Computed values

Within vdW-DF-cx, the (0 0 1) marcasite iron ditelluride surface [Pnnm, #58] (5.8 Å slab) (remark: doubtful: it includes the strain energy of another functional's geometry) is found to have a surface energy of 1.34 J/m².

the (0 1 0) orthorhombic PtPd<sub>3</sub>Ni<sub>2</sub>Si<sub>3</sub> surface [Amm2, #38] (21.2 Å slab) was studied in GGA-PBEsol, where its surface energy equals 2.14 J/m².

Within DFT-LDA, the (0 0 1) orthorhombic Ti<sub>4</sub>VN<sub>5</sub> surface [Immm, #71] (14.8 Å slab) (remark: doubtful: it includes the strain energy of another functional's geometry) is found to have a surface energy of 3.23 J/m².

the (1 1 1) Cu3Au-type NbIr<sub>3</sub> surface (4.5 Å slab) was studied in GGA-PBE, where its surface energy equals 2.46 J/m².

Within MACE-MPA-0 (machine-learned potential), the (1 1 0) chalcopyrite zinc tin arsenide surface (4.1 Å slab) is found to have a surface energy of 0.49 J/m².

Within MEAM (force field), the (11-20) hexagonal cobalt aluminide surface [P-6m2, #187] (4.1 Å slab) is found to have a surface energy of 1.91 J/m².

the (0 1 0) monoclinic ordered NiGe<sub>0.5</sub>Si<sub>0.5</sub> surface [P2<sub>1</sub>/m, #11] (6.9 Å slab) was studied in GGA-PBEsol (remark: doubtful: it includes the strain energy of another functional's geometry), where its surface energy equals 1.85 J/m².

Within r2SCAN meta-GGA, the (010) surface of MgCd3O4 [Amm2] (8.6 Å film) is found to have a surface energy of 0.91 J/m².

the (1 1 0) monoclinic NiCu surface [C2/m, #12] (9.5 Å slab) was studied in MEAM (force field), where its surface energy equals 1.75 J/m².

Within GGA-PBE, the (1 0 0) monoclinic ordered Zr<sub>0.5</sub>Ti<sub>0.5</sub>N surface [C2/m, #12] (13.3 Å slab) is found to have a surface energy of 1.25 J/m².

the (0 1 0) monoclinic ordered Ga<sub>0.25</sub>Al<sub>0.75</sub>As<sub>0.75</sub>Sb<sub>0.25</sub> surface [Cm, #8] (10.2 Å slab) was studied in MACE-MPA-0+D3(BJ) (machine-learned potential), where its surface energy equals 0.82 J/m².

Within PBE+D3(BJ), the (11-20) rhombohedral sodium lanthanum oxide surface [R-3m, #166] (5.4 Å slab) is found to have a surface energy of 1.47 J/m².

the (1 0 0) monoclinic Nb<sub>2</sub>S<sub>5</sub> surface [C2, #5] (19.5 Å slab) was studied in optB86b-vdW (remark: doubtful: it includes the strain energy of another functional's geometry), where its surface energy equals 0.30 J/m².

the (1 0 0) orthorhombic palladium monosilicide surface (13.9 Å slab) was studied in r2SCAN meta-GGA, where its surface energy equals 1.67 J/m².

the (0 1 0) orthorhombic ordered Ge<sub>0.5</sub>Sn<sub>0.5</sub>O<sub>2</sub> surface [Cmmm, #65] (13.1 Å slab) was studied in SevenNet-l3i5 (machine-learned potential), where its surface energy equals 0.93 J/m².

Within GGA-PBEsol, the (0 1 0) orthorhombic AgBiS surface [Pnma, #62] (8.8 Å slab) (remark: doubtful: it includes the strain energy of another functional's geometry) is found to have a surface energy of 0.36 J/m².